Simulation summary

orthorhombic Ca2 Se4 Si1 (Cmmm)
functional: PET-OMat-S (machine-learned potential)
volume per atom: 28 A^3/atom

orthorhombic Cu3 O4 Sr1 (Cmmm), Ag-on-Cu substitution (site 1 of 2), 1 of 12 replaced
functional: GGA-PBEsol
average DOS within approximately ±0.4 eV of the Fermi level: 0.340 states/eV per atom
spin polarisation of the electronic states near the Fermi level: 0.84 %
largest single-site spin moment (m_max): 0.062 μ_B

pyrite-type SiN2
functional: RS-DDH
computed maximum bandgap in the neighbourhood of the Fermi energy: 7.051 eV
computed HOMO-LUMO gap: 7.051 eV

hexagonal Ga1 Ti1 Zn1 (11-20) (P-6m2), 12.5 Å thick layer
functional: r²SCAN
mean nearest-neighbour distance: 2.562 Å
z_max − z_min of the slab's atomic positions: 10.97 Å
closest atom–atom distance: 2.400 Å

pyrite-type palladium disulfide
functional: r²SCAN
formation energy: -0.3 eV per atom
measured: PdS2 (Pbca): formation enthalpy -81.2 kJ/mol (298 K)

cubic Cl6 Fr2 Ni1 (110) (Fm-3m), 7.3 Å thick layer
functional: HSE06
valence band maximum below the vacuum level: 7.5 eV

orthorhombic Co4 Ni1 Pd1 (010) (Amm2), 3.8 Å thick layer
functional: GGA-PBEsol
net spin moment: 1.4 μB/atom

tetragonal Au1 Ru2 Y3 (110) (P4/mmm), 9.6 Å thick layer
functional: r²SCAN
work function Φ: 3.6 eV

WIr2Al (P4/mmm), (110) surface, 10.0 Å film
functional: GGA-PBEsol
E_surf: 3.2 J m-2

Hf5MoN6 (P-6m2), neutral Hf vacancy (site 3 of 3), 48-atom cell, from the pure elements
functional: PET-OMAD-S (machine-learned potential)
ΔEf: 2.8 eV

orthorhombic Co1 In1 Ni1 Sb1 (Pmma), neutral antisite In on the Sb sublattice, 32 atoms/cell
functional: PBEsol+DMFT
max. long-lived d moment (PM state): 0.580 μ_B
maximum short-time (τ = 0) d-shell moment: 1.481 μ_B

cubic In2 La6 N1 (111) (Fm-3m), 17.5 Å thick layer
functional: HSE06
computed band gap: 0.0 eV